Simulation summary

According to r2SCAN, a neutral Hf vacancy defect (Vac_{Hf}) in HfTiMnRh (space group P4mm, #99) (32 atoms per supercell) has an average outward displacement of the defect's nearest neighbors of -0.029 Å and a maximum atomic displacement in the host lattice of 0.119 Å.

At the r2SCAN level, a neutral Cu vacancy defect (Vac_{Cu}) (site 2 of 3) in AgCu₂ (space group C2/m, #12) (36 atoms per supercell) shows an average outward displacement of the defect's nearest neighbors of -0.148 Å and a maximum atomic displacement in the host lattice of 0.212 Å.

At the PBEsol level, a neutral O vacancy defect (Vac_{O}) (next to 2 Ta) in Sr₂TaO₄ (space group I4/mmm, #139) (35 atoms per supercell) shows an average outward displacement of the defect's nearest neighbors of -0.541 Å and a maximum atomic displacement in the host lattice of 0.541 Å.

According to r2SCAN, a neutral In-on-Ga antisite defect (In_{Ga}) in Hf₄InGa (space group P4/mcc, #124) (24 atoms per supercell) has an average outward displacement of the defect's nearest neighbors of 0.065 Å and a maximum atomic displacement in the host lattice of 0.080 Å.

At the r2SCAN level, a neutral Cu-on-Mg antisite (site 2 of 3) in Mg3PdCu (space group Cmcm) (30-atom cell) (remark: doubtful: the result may have an error that comes from the set-up or the analysis) shows an average outward displacement of the defect's nearest neighbors of -0.075 Å.

According to r2SCAN, a neutral Pb-on-Si antisite (site 4 of 5) in PbSi5Ge6 (space group P3m1) (36-atom cell) (remark: doubtful: the cell's symmetry or starting geometry may have kept it from a lower structure) has an average outward displacement of the defect's nearest neighbors of 0.233 Å and a maximum atomic displacement in the host lattice of 0.274 Å.

According to PBEsol, a neutral Ba vacancy defect (Vac_{Ba}) (16-fold site) in BaHBr₂ (space group P2/m, #10) (32 atoms per supercell) has an average outward displacement of the defect's nearest neighbors of -0.026 Å and a maximum atomic displacement in the host lattice of 0.398 Å.

At the PBEsol level, a neutral Ti vacancy defect (Va_{Ti}) in TiV₂Co₉ (space group P4/mmm, #123) (48 atoms per supercell) shows an average outward displacement of the defect's nearest neighbors of -0.085 Å and a maximum atomic displacement in the host lattice of 0.133 Å.

At the r2SCAN level, a neutral Pt vacancy (12-fold site) in Pt5SnSb (space group P4/mmm) (28-atom cell) shows an average outward displacement of the defect's nearest neighbors of -0.057 Å and a maximum atomic displacement in the host lattice of 0.066 Å.

According to r2SCAN, a neutral Ga vacancy defect (Vac_{Ga}) (site 4 of 5) in Ga₅BAs₆ (space group Cm, #8) (72 atoms per supercell) has an average outward displacement of the defect's nearest neighbors of -0.253 Å and a maximum atomic displacement in the host lattice of 0.302 Å.

According to r2SCAN, a neutral Ta vacancy defect (Vac_{Ta}) in TaCuGe (space group Pnma, #62) (24 atoms per supercell) has an average outward displacement of the defect's nearest neighbors of -0.013 Å and a maximum atomic displacement in the host lattice of 0.206 Å.

According to r2SCAN, a neutral Al-on-Ga antisite defect (Al_{Ga}) in Sr₅Ga₂Al₃Sn (space group P6̄m2, #187) (33 atoms per supercell) has an average outward displacement of the defect's nearest neighbors of 0.012 Å and a maximum atomic displacement in the host lattice of 0.053 Å.

At the r2SCAN level, a neutral Mg vacancy (12-fold site) in CaMg6Cu6 (space group P6/mmm) (39-atom cell) shows an average outward displacement of the defect's nearest neighbors of -0.051 Å and a maximum atomic displacement in the host lattice of 0.749 Å.

According to r²SCAN+D3(BJ), a neutral Te vacancy defect (Vac_{Te}) (site 3 of 4) in Pt₅PdTe₁₂ (space group C2/m, #12) (36 atoms per supercell) has an average outward displacement of the defect's nearest neighbors of 0.054 Å and a maximum atomic displacement in the host lattice of 0.110 Å.

At the r2SCAN level, a neutral Mg-on-Zn antisite defect (Mg_{Zn}) in MgLa₄Zn (space group P4/mmm, #123) (24 atoms per supercell) shows an average outward displacement of the defect's nearest neighbors of 0.092 Å and a maximum atomic displacement in the host lattice of 0.092 Å.

According to r2SCAN, a neutral Au vacancy defect (Vac_{Au}) (next to 6 Ag and 7 Au) in PtAu₈Ag₆ (space group R3̄, #148) (30 atoms per supercell) has an average outward displacement of the defect's nearest neighbors of -0.092 Å and a maximum atomic displacement in the host lattice of 0.308 Å.

At the r2SCAN level, a neutral Ir vacancy defect (Vac_{Ir}) in Zr₂IrNi₃Si₄ (space group P4̄m2, #115) (40 atoms per supercell) shows an average outward displacement of the defect's nearest neighbors of -0.210 Å and a maximum atomic displacement in the host lattice of 0.211 Å.

At the r²SCAN+rVV10 level, a neutral Pb-on-Hg antisite defect (Pb_{Hg}) in Pb₂HgS₂I₂ (space group C2/m, #12) (35 atoms per supercell) shows an average outward displacement of the defect's nearest neighbors of 0.393 Å and a maximum atomic displacement in the host lattice of 0.395 Å.

According to r2SCAN, a neutral Zn-on-In antisite defect (Zn_{In}) in Ti₄ZnInN₂ (space group P6̄m2, #187) (32 atoms per supercell) has an average outward displacement of the defect's nearest neighbors of -0.016 Å and a maximum atomic displacement in the host lattice of 0.042 Å.

At the PBEsol level, a neutral Cs vacancy defect (Vac_{Cs}) in CsFe₂S₃ (space group C2/m, #12) (24 atoms per supercell) shows an average outward displacement of the defect's nearest neighbors of 0.011 Å and a maximum atomic displacement in the host lattice of 0.063 Å.

At the r2SCAN level, a neutral As vacancy defect (Vac_{As}) in B₆N₃P₂As (space group P3m1, #156) (48 atoms per supercell) shows an average outward displacement of the defect's nearest neighbors of -0.135 Å and a maximum atomic displacement in the host lattice of 0.299 Å.

At the r2SCAN level, a neutral Co-on-Ag antisite defect (Co_{Ag}) (next to 6 Ag, 3 Co and 3 Cu) in Co₂Ag₂Cu (space group R3m, #160) (35 atoms per supercell) shows an average outward displacement of the defect's nearest neighbors of -0.031 Å and a maximum atomic displacement in the host lattice of 0.061 Å.

At the r2SCAN level, a neutral Ga-on-Sb antisite defect (Ga_{Sb}) (next to 1 Ga and 3 In) in In₄Ga₂As₃Sb₃ (space group P1, #1) (36 atoms per supercell) shows an average outward displacement of the defect's nearest neighbors of -0.174 Å and a maximum atomic displacement in the host lattice of 0.244 Å.

At the r2SCAN level, a neutral Ru vacancy in hcp Ru (space group P63/mmc) (36-atom cell) shows an average outward displacement of the defect's nearest neighbors of -0.002 Å and a maximum atomic displacement in the host lattice of 0.026 Å.